Calculated properties

[transition-state theory on r²SCAN+rVV10] amorphous HfO2 with 6.7 OH per nm², reaction [C6H6N]* + GaCl3 → Cl* + [C6H6N]GaCl2 at a full inhibitor layer of aniline (bound by aniline + OH* → C6H6N* + H2O; 4.2 per nm²), 1.19 nm² cell, gas at 10 Pa (remark: not checked against measurements; from a constrained structure, not a true saddle; one patch of a glass that a learned potential made; the top may be a constrained point on the way into the layer; with estimated vibrations): Arrhenius activation energy of the reaction from the adsorbed state (250 °C) = 1.04 eV, log10 of the prefactor of the reaction from the adsorbed state in s⁻¹ (250 °C) = 13.1, log10 of the rate constant of the reaction from the adsorbed state in s⁻¹ (250 °C) = 3.1, log10 of the reaction probability per collision (250 °C) = -4.7
[optB88-vdW//r²SCAN+rVV10] pristine W(110), reaction MoO2(acac)2 → C10H13MoO6* + H* (by C-H scission; MoO2(acac)2 = bis(acetylacetonato)dioxomolybdenum) at a full inhibitor layer of butanethiol (bound by BuSH → C4H9S* + ½ H2; 6.1 per nm²), A = 1.48 nm² per cell (remark: not checked against measurements; from a constrained structure, not a true saddle): transition-state energy (relative to the separated reactants) = 5.65 eV, activation barrier (from the adsorbed state) = 6.54 eV, shift of the transition-state energy by the inhibitor (inhibited less uninhibited surface, each at its best site) = 10.83 eV
[r²SCAN+rVV10] β-Si3N4(0001) with 6.0 OH and 6.0 NH per nm², carrying the product of O-H* + Mo(NtBu)2(NMe2)2 → O-Mo(NtBu)2(NMe2)* + HNMe2, reaction Mo(NtBu)2(NMe2)* + H2 → MoH(NtBu)(NHtBu)(NMe2)*, A = 1.50 nm² per cell (remark: the precursor's own reaction is doubtful; the slab has a lower form): length of the new H-N bond in the product = 1.02 Å, length of the new Mo-H bond in the product = 1.70 Å
[r²SCAN+rVV10] pristine Cu(111), (1-ethyl-1,4-cyclohexadiene)(ethylbenzene)ruthenium adsorbed, A = 1.48 nm² per cell: shortest distance from the molecule's H to the surface's Cu = 1.99 Å, net Bader charge of the adsorbed molecule = 0.04 e
[transition-state theory on HSE06-D3(BJ)//r²SCAN+rVV10] amorphous SiO2 surface bearing 4.1 OH groups per nm², reaction O-H* + MoCl5 → O-MoCl4* + HCl at a full inhibitor layer of benzoic acid (bound by PhCOOH + OH* → C7H5O2* + H2O; 3.4 per nm²), less one molecule per cell,, supercell area 1.45 nm², p_gas = 10 Pa (remark: not checked against measurements; one patch of a glass that a learned potential made; the slab has a lower form; with estimated vibrations): Arrhenius activation energy of the reaction from the adsorbed state (400 °C) = 1.79 eV, log10 of the rate constant of the reaction from the adsorbed state in s⁻¹ (400 °C) = -0.2, log10 of the reverse rate constant in s⁻¹ (400 °C) = 7.6, log10 of the reaction probability per collision (400 °C) = -8.2
[transition-state theory on r²SCAN+rVV10] bare TiN(100) surface, reaction [C5HF6O2]* + Mo(CO)6 → [C5HF6O2]Mo(CO)5* + CO at a full inhibitor layer of hexafluoroacetylacetone (enol) (bound by Hhfac → C5HO2F6* + ½ H2; 2.8 per nm²), supercell area 1.78 nm², p_gas = 10 Pa (remark: not checked against measurements; from a constrained structure, not a true saddle; its electronic state is in doubt; the final products' energy is unknown; with estimated vibrations): log10 of the net rate per site in s⁻¹, ignoring competing reactions (150 °C) = -51.1, log10 of the net rate per site in s⁻¹, ignoring competing reactions (250 °C) = -41.7, log10 of the net rate per site in s⁻¹, ignoring competing reactions (350 °C) = -35.3
[transition-state theory on optB88-vdW//r²SCAN+rVV10] native oxide of Co metal (wurtzite CoO(0001) model, 5.7 bridging OH groups per nm²), reaction RuCpEt(CO)2 → Ru(C5H5)(CO)2* + Et* (RuCpEt(CO)2 = dicarbonyl(cyclopentadienyl)(ethyl)ruthenium), supercell area 1.40 nm², p_gas = 10 Pa (remark: r2SCAN+rVV10 missed its lab check on sticking probabilities; a lower path may exist; the saddle may be that of another motion; this method nearly closes the oxide's gap; with estimated vibrations): log10 of the rate constant of the reaction from the adsorbed state in s⁻¹ (250 °C) = -1.4
[ωB97M-V//r²SCAN+rVV10] H-terminated 4H-SiC(0001) (one H per surface Si atom), reaction Si-H* + Hf(MeCp)2Me(OMe) → Si-Me* + HfH(MeCp)2(OMe) (Hf(MeCp)2Me(OMe) = methoxo(methyl)bis(methylcyclopentadienyl)hafnium), A = 0.98 nm² per cell (remark: not checked against measurements; on the hexagonally stacked one of this polytype's two terraces): reaction energy (from the separated reactants to the adsorbed products) = -1.19 eV, reaction energy (from the separated reactants to the separated products) = -0.33 eV, desorption energy of the gaseous product = 0.86 eV
[optB88-vdW//r²SCAN+rVV10] amorphous Al2O3 surface bearing 7.2 OH groups per nm², bis(acetylacetonato)dioxomolybdenum adsorbed on a full inhibitor layer of acetic acid (bound by AcOH + OH* → C2H3O2* + H2O; 5.4 per nm²), less one molecule per cell,, A = 1.11 nm² per cell (remark: not checked against measurements; one patch of a glass that a learned potential made; the reference layer relaxed to a lower form; the slab has a lower form): molecular adsorption energy (negative if bound) = -1.45 eV
[rev-vdW-DF2//r²SCAN+rVV10] amorphous RuO2 film on Ru(0001) bearing 3.8 OH/nm² (model of the native oxide on Ru), reaction O-H* + RuCp2 → O-Ru(C5H5)* + CpH (RuCp2 = bis(cyclopentadienyl)ruthenium), A = 1.57 nm² per cell (remark: not checked against measurements; its electronic state is in doubt; one patch of a glass that a learned potential made): reaction energy (from the separated reactants to the adsorbed products) = -0.36 eV, reaction energy (from the separated reactants to the separated products) = 0.93 eV, reaction energy (from the separated reactants to the separated products, with the surface annealed) = 0.44 eV, desorption energy of the gaseous product = 1.29 eV
[transition-state theory on optB88-vdW//r²SCAN+rVV10] pristine Rh(111), reaction [C4H9S]* + Hf(NMe2)4 → NMe2* + [C4H9S]Hf(NMe2)3 (Hf(NMe2)4 = tetrakis(dimethylamido)hafnium) at a full inhibitor layer of butanethiol (bound by BuSH → C4H9S* + ½ H2; 7.0 per nm²), less one molecule per cell,, supercell area 0.99 nm², p_gas = 10 Pa (remark: not checked against measurements; a surface atom is drawn up, over an unknown barrier; an inhibitor lifts off the surface, over an unknown barrier; from a constrained structure, not a true saddle; its electronic state is in doubt; r2SCAN+rVV10's magnetism here may be an artefact; the reference layer relaxed to a lower form; with estimated vibrations): Arrhenius activation energy of the reaction from the adsorbed state (250 °C) = 3.40 eV, log10 of the rate constant of the reaction from the adsorbed state in s⁻¹ (250 °C) = -24.3, log10 of the reaction probability per collision (250 °C) = -35.9
[transition-state theory on r²SCAN+rVV10] amorphous TiO2 with 4.1 OH per nm², carrying the product of O-H* + MoO2(acac)2 → O-MoO2(acac)* + Hacac, reaction MoO2(acac)* + H2 → MoHO2* + Hacac, 1.46 nm² cell, gas at 10 Pa (remark: not checked against measurements; one patch of a glass that a learned potential made; the precursor's own reaction is doubtful): Arrhenius activation energy of desorption of the gaseous product (250 °C) = 1.23 eV, log10 of the prefactor of desorption of the gaseous product in s⁻¹ (250 °C) = 18.1, log10 of the rate constant of desorption of the gaseous product in s⁻¹ (250 °C) = 6.3